Simulation summary

Q: What does r²SCAN give for scandium(II) oxide (Pmmn, #59)?
A: The crystal density is 3.52 g/cm^3, the ΔE vs. competing phases is 76 meV/atom, the atomization energy per atom is 6.57 eV/atom and the electronic density of states at the Fermi level N(E_F) is 0.21 per eV per atom.

Q: What does r²SCAN give for zircon-type neodymium orthovanadate?
A: The crystal density is 4.93 g/cm^3 and the ΔE vs. competing phases is -251 meV/atom.

Q: What does r²SCAN give for Fe₃Ni₄H (I4/mmm, #139)?
A: The crystal density is 8.42 g/cm^3, the ΔE vs. competing phases is 46 meV/atom, the atomization energy per atom is 4.42 eV/atom and the electronic density of states at the Fermi level N(E_F) is 0.45 per eV per atom.

Q: What does r²SCAN give for ScWN₃ (R3c, #161)?
A: The crystal density is 7.79 g/cm^3, the ΔE vs. competing phases is 50 meV/atom and the atomization energy per atom is 6.37 eV/atom.

Q: What does r²SCAN give for tetraboron carbide (Cm, #8)?
A: The crystal density is 2.54 g/cm^3, the ΔE vs. competing phases is -42 meV/atom and the atomization energy per atom is 6.60 eV/atom.
Measurements on B4C (R-3m) find a density of 2.55 g/cm³ and a cohesive energy of 3020 kJ/mol.

Task: estimate the r²SCAN+rVV10 result for chalcopyrite AgGaS2 (I-42d).
Answer: crystal density 4.73 g/cm^3, ΔE vs. competing phases -61 meV/atom and atomization energy per atom 3.71 eV/atom
In experiments on AgGaS2 (I-42d), the density is 4.72 g/cm³ (chalcopyrite, X-ray).

Q: What does r²SCAN give for inverse perovskite Ca₃PbO?
A: The crystal density is 5.04 g/cm^3, the ΔE vs. competing phases is -47 meV/atom and the atomization energy per atom is 4.15 eV/atom.

Task: estimate the r²SCAN result for YPt₈P₂ (C2/m, #12).
Answer: crystal density 15.94 g/cm^3, ΔE vs. competing phases -19 meV/atom, atomization energy per atom 5.82 eV/atom and electronic density of states at the Fermi level N(E_F) 0.40 per eV per atom

Q: What does r²SCAN give for Dy4Rh7Ge6 (Im-3m)?
A: The crystal density is 10.34 g/cm^3, the ΔE vs. competing phases is -41 meV/atom and the electronic density of states at the Fermi level N(E_F) is 0.52 per eV per atom.

Task: estimate the r²SCAN+rVV10 result for TlCr₂Te₄ (C2/m, #12).
Answer: crystal density 6.43 g/cm^3, ΔE vs. competing phases 18 meV/atom, atomization energy per atom 3.23 eV/atom and electronic density of states at the Fermi level N(E_F) 0.30 per eV per atom

Task: estimate the r²SCAN+rVV10 result for MnP-type palladium monogermanide (Pnma, #62).
Answer: crystal density 9.33 g/cm^3, ΔE vs. competing phases -31 meV/atom, atomization energy per atom 4.69 eV/atom and electronic density of states at the Fermi level N(E_F) 0.25 per eV per atom

Q: What does r²SCAN give for ZnCr5Se8 (F-43m)?
A: The crystal density is 5.38 g/cm^3, the ΔE vs. competing phases is 27 meV/atom, the atomization energy per atom is 3.62 eV/atom and the electronic density of states at the Fermi level N(E_F) is 0.40 per eV per atom.

Task: estimate the r²SCAN+rVV10 result for La3SCl3 (Pm-3m).
Answer: crystal density 4.74 g/cm^3, ΔE vs. competing phases 75 meV/atom, atomization energy per atom 5.09 eV/atom and electronic density of states at the Fermi level N(E_F) 0.58 per eV per atom

Task: estimate the rev-vdW-DF2 result for gray arsenic (R3̄m, #166).
Answer: crystal density 5.60 g/cm^3, ΔE vs. competing phases 0 meV/atom and electronic density of states at the Fermi level N(E_F) 0.09 per eV per atom
As measured, it has a density of 5.73 g/cm³ (grey, 293 K).

Q: What does r²SCAN give for BiAlTeCl₄ (I4̄, #82)?
A: The crystal density is 3.75 g/cm^3, the ΔE vs. competing phases is -8 meV/atom and the atomization energy per atom is 3.23 eV/atom.

Q: What does r²SCAN give for Y₂AuAl (Amm2, #38)?
A: The crystal density is 6.85 g/cm^3, the atomization energy per atom is 4.51 eV/atom and the electronic density of states at the Fermi level N(E_F) is 0.69 per eV per atom.

Q: What does rev-vdW-DF2 give for Zr₃Te₄S₂ (C2/m, #12)?
A: The crystal density is 5.54 g/cm^3, the ΔE vs. competing phases is 34 meV/atom and the electronic density of states at the Fermi level N(E_F) is 0.21 per eV per atom.

Task: estimate the r²SCAN+rVV10 result for half-Heusler YNiSb.
Answer: crystal density 7.13 g/cm^3, ΔE vs. competing phases -60 meV/atom and atomization energy per atom 5.01 eV/atom

Q: What does r²SCAN give for La₂Cu₂Sn (P4/mbm, #127)?
A: The crystal density is 7.29 g/cm^3, the ΔE vs. competing phases is 68 meV/atom, the atomization energy per atom is 4.23 eV/atom and the electronic density of states at the Fermi level N(E_F) is 0.56 per eV per atom.

Q: What does r²SCAN+U give for orthorhombic bismuth chromite?
A: The crystal density is 8.80 g/cm^3 and the ΔE vs. competing phases is 20 meV/atom.
Measurements on BiCrO3 (perovskite, C2/c) find a density of 8.715 g/cm³ (from unit-cell volume).

Q: What does r²SCAN+rVV10 give for SrRhBi2 (Cmcm)?
A: The crystal density is 9.64 g/cm^3, the ΔE vs. competing phases is 42 meV/atom, the atomization energy per atom is 3.79 eV/atom and the electronic density of states at the Fermi level N(E_F) is 0.31 per eV per atom.

Q: What does r²SCAN give for L21 Co₂HfGa?
A: The crystal density is 11.18 g/cm^3, the ΔE vs. competing phases is -79 meV/atom, the atomization energy per atom is 5.14 eV/atom and the electronic density of states at the Fermi level N(E_F) is 0.24 per eV per atom.

Q: What does r²SCAN give for Dy2Tl (Pmmn)?
A: The crystal density is 10.55 g/cm^3, the ΔE vs. competing phases is 15 meV/atom and the electronic density of states at the Fermi level N(E_F) is 0.46 per eV per atom.

Q: What does r²SCAN+rVV10 give for ullmannite-type IrSbSe (P213)?
A: The crystal density is 10.92 g/cm^3, the ΔE vs. competing phases is -129 meV/atom and the atomization energy per atom is 4.92 eV/atom.
In the lab, it shows a density of 11.04 g/cm³ (pyrite type, 298 K, ordered, X-ray density).

Q: What does r²SCAN give for Sr₂PdO₃ (C2/c, #15)?
A: The crystal density is 6.03 g/cm^3, the ΔE vs. competing phases is -41 meV/atom and the atomization energy per atom is 4.99 eV/atom.
In experiments on Sr2PdO3 (Immm), the density is 6.06 g/cm³ (X-ray density, X-ray powder diffraction).

Task: estimate the r²SCAN result for LaCoGe₂ (Cmcm, #63).
Answer: crystal density 7.34 g/cm^3, ΔE vs. competing phases -22 meV/atom and electronic density of states at the Fermi level N(E_F) 0.33 per eV per atom

Q: What does r²SCAN give for Zr4AsTe5 (R-3m)?
A: The crystal density is 6.31 g/cm^3, the ΔE vs. competing phases is 84 meV/atom, the atomization energy per atom is 4.75 eV/atom and the electronic density of states at the Fermi level N(E_F) is 0.45 per eV per atom.

Q: What does r²SCAN give for CoIn₈ (I422, #97)?
A: The crystal density is 7.26 g/cm^3, the atomization energy per atom is 2.62 eV/atom and the electronic density of states at the Fermi level N(E_F) is 0.48 per eV per atom.

Q: What does r²SCAN give for Li₂UCl₆ (P3̄1m, #162)?
A: The crystal density is 3.63 g/cm^3, the ΔE vs. competing phases is 10 meV/atom and the atomization energy per atom is 3.94 eV/atom.

Q: What does r²SCANh give for Pr₂Ti₂O₅S₂ (I4/mmm, #139)?
A: The crystal density is 4.98 g/cm^3 and the ΔE vs. competing phases is -13 meV/atom.

Q: What does r²SCAN+U give for potassium vanadium trioxide (Pbcm, #57)?
A: The crystal density is 2.92 g/cm^3 and the ΔE vs. competing phases is -18 meV/atom.
Experimentally, KVO3 (Pbcm) has a density of 2.9 g/cm³ (orthorhombic, directly measured).

Q: What does r²SCAN give for B2 LaMg?
A: The crystal density is 4.31 g/cm^3, the ΔE vs. competing phases is -6 meV/atom, the atomization energy per atom is 2.95 eV/atom and the electronic density of states at the Fermi level N(E_F) is 1.06 per eV per atom.